DFT results

Q: What does r2SCAN give for hafnium oxide [Pbcn] ([001] axis strained uniaxially by -0.75%)?
A: The E_strain is 0.547 meV atom⁻¹ and the uniaxial tensile stress (negative in compression) is -1.753 GPa.

Task: estimate the PBEsol result for lithium iodate [P6₃] (uniaxial ε_[0001] = +2%, ε_⊥ = 0).
Answer: E_strain 0.578 meV atom⁻¹ and uniaxial tensile stress (negative in compression) 1.148 GPa

Q: What does SevenNet-l3i5 (machine-learned potential) give for La₂YCu₃O₆ [C2/m] (ε_biax = -1.5% in the (001) plane)?
A: The E_strain is 2.280 meV atom⁻¹ and the average in-plane stress (σ_xx + σ_yy)/2 (tensile > 0) is -1.379 GPa.

Q: What does PET-OMat-S (machine-learned potential) give for Mo3PtB4 [Pmmm] (+1% uniaxial strain along [100])?
A: The E_strain is 0.780 meV atom⁻¹ and the uniaxial tensile stress (negative in compression) is 2.371 GPa.

Q: What does PBEsol give for CsUO₃Br [P2₁/m] (uniaxial ε_[010] = +3%, ε_⊥ = 0)?
A: The E_strain is 5.699 meV atom⁻¹ and the uniaxial tensile stress (negative in compression) is 2.479 GPa.

Q: What does PBEsol give for Sc2GaAlN4 [I-4] (-1.5% uniaxial strain along [110])?
A: The E_strain is 1.151 meV atom⁻¹ and the uniaxial tensile stress (negative in compression) is -2.010 GPa.

Q: What does PBEsol give for Ba₄SnGeBi₄ [Cm] (biaxially strained by +2.4% in the (010) plane, cell otherwise fixed)?
A: The E_strain is 8.209 meV atom⁻¹ and the average in-plane stress (σ_xx + σ_yy)/2 (tensile > 0) is 1.504 GPa.

Task: estimate the PBEsol result for La₂TiGeO₇ [Cmc2₁] ([001], [100] shear strain component = +3%).
Answer: E_strain 4.243 meV atom⁻¹ and shear stress τ 3.698 GPa

Task: estimate the rev-vdW-DF2 result for PNO₂F₆ [C2/m] (ε_biax = +1% in the (001) plane).
Answer: E_strain -0.308 meV atom⁻¹ and average in-plane stress (σ_xx + σ_yy)/2 (tensile > 0) 0.350 GPa

Task: estimate the PET-OMAD-S+D3(BJ) (machine-learned potential) result for zircon-type ScVO4 [I41/amd] (+3% biaxial strain in the (001) plane, other dimensions held).
Answer: E_strain 20.31 meV atom⁻¹ and average in-plane stress (σ_xx + σ_yy)/2 (tensile > 0) 8.703 GPa

Task: estimate the PBEsol result for In₃GaP₃Sb [Cm] ([010] axis strained uniaxially by -1.5%).
Answer: E_strain 1.569 meV atom⁻¹ and uniaxial tensile stress (negative in compression) -1.225 GPa

Task: estimate the CHGNet 0.3.0 (machine-learned potential) result for CsScMnI6 [P312] (-1.5% biaxial strain in the (0001) plane).
Answer: E_strain 0.891 meV atom⁻¹ and average in-plane stress (σ_xx + σ_yy)/2 (tensile > 0) -0.197 GPa

Task: estimate the SevenNet-0 (machine-learned potential) result for θ-Al₂Cu [I4/mcm] (ε_biax = +1.2% in the (100) plane).
Answer: E_strain 0.729 meV atom⁻¹ and average in-plane stress (σ_xx + σ_yy)/2 (tensile > 0) 0.630 GPa

Q: What does PET-OMat-S (machine-learned potential) give for Sc₅SiSeS₃ [Cm] (biaxially strained by -3.6% in the (010) plane, cell otherwise fixed)?
A: The E_strain is 40.52 meV atom⁻¹ and the average in-plane stress (σ_xx + σ_yy)/2 (tensile > 0) is -10.58 GPa.

Task: estimate the PBEsol result for Sr₃Ga₃Ge₂TaO₁₄ [P321] (biaxially strained by +3% in the (0001) plane, cell otherwise fixed) (remark: doubtful: two programs disagree under PBEsol).
Answer: E_strain 14.71 meV atom⁻¹

Q: What does GFN1-xTB (tight binding) give for laitakarite (Bi₄Se₃) [R3̄m] (uniaxial ε_[112̄0] = +2.4%, ε_⊥ = 0)?
A: The E_strain is 6.042 meV atom⁻¹ and the uniaxial tensile stress (negative in compression) is 2.820 GPa.

Task: estimate the r2SCAN result for Hf₃NbO₈ [P4̄m2] (ε_biax = -1.5% in the (001) plane) (remark: doubtful).
Answer: E_strain 10.23 meV atom⁻¹

Task: estimate the optB88-vdW result for Cs₂PoI₆ [Fm3̄m] (biaxially strained by +4.5% in the (110) plane, cell otherwise fixed).
Answer: E_strain 15.97 meV atom⁻¹ and average in-plane stress (σ_xx + σ_yy)/2 (tensile > 0) 1.024 GPa

Q: What does PET-OMat-S (machine-learned potential) give for Co₄NiCu₅ [Cm] (ε_biax = +2.4% in the (100) plane)?
A: The E_strain is 10.29 meV atom⁻¹ and the average in-plane stress (σ_xx + σ_yy)/2 (tensile > 0) is 5.860 GPa.

Task: estimate the PET-OMat-S (machine-learned potential) result for cesium hexafluoromanganate(IV) [P3̄m1] (ε_biax = -2% in the (0001) plane).
Answer: E_strain 2.408 meV atom⁻¹ and average in-plane stress (σ_xx + σ_yy)/2 (tensile > 0) -1.024 GPa

Task: estimate the PBEsol result for Sn₅S₂SeTe₂ [R3̄m] (biaxially strained by +1.6% in the (0001) plane, cell otherwise fixed).
Answer: E_strain 5.005 meV atom⁻¹ and average in-plane stress (σ_xx + σ_yy)/2 (tensile > 0) 1.837 GPa

Task: estimate the PET-OMAD-S (machine-learned potential) result for Pb₅SO₈ [P2₁/c] (ε_biax = -1% in the (001) plane).
Answer: E_strain 0.608 meV atom⁻¹ and average in-plane stress (σ_xx + σ_yy)/2 (tensile > 0) -0.569 GPa

Task: estimate the LDA result for delafossite silver aluminate [R3̄m] ([11̄00] axis strained uniaxially by -1.6%).
Answer: E_strain 2.567 meV atom⁻¹ and uniaxial tensile stress (negative in compression) -4.891 GPa

Task: estimate the r2SCAN result for TiMnO3 [R3c] (-1.6% biaxial strain in the (0001) plane) (remark: doubtful).
Answer: E_strain 6.261 meV atom⁻¹